[r2SCAN+D3(BJ)-ATM] wurtzite cadmium sulfide (P6₃mc, hexagonal): static permittivity = 8.7 [observed: static permittivity = 9.3]